Computed values

interstitial H near the interface of HfO2 on GaN(0001), 1.0 Å into the amorphous HfO2 from interface 1, the Ga face, (0001), of GaN against HfO2, bonded to 1 O at charge +1, bonded to 2 Hf at charge -1 by DFT-HSE06 (remark: one site in one model; the H stays a proton, with its electrons on the stack's own atoms; this method missed its lab check) -> isotropic 177Hf hyperfine parameter at the most spin-polarized atom in charge state 0 191.8 MHz
near-interfacial oxygen vacancy in the HfO2/GaAs(110) system, 3.2 Å into the amorphous HfO2 from interface 1, the upper (110) face of GaAs against HfO2, at a site bonded to 4 Hf by DFT-HSE06 (remark: one site in one model; this method missed its lab check) -> isotropic 177Hf hyperfine parameter at the most spin-polarized atom in charge state +1 97.6 MHz
an O vacancy with added 2 F near the interface of monoclinic HfO2(001) on amorphous SiO2, 1.5 Å into the monoclinic HfO2 from interface 1 by DFT-HSE06 (remark: one site in one model; this method missed its lab check) -> isotropic 177Hf hyperfine parameter at the most spin-polarized atom in charge state -1 -90.8 MHz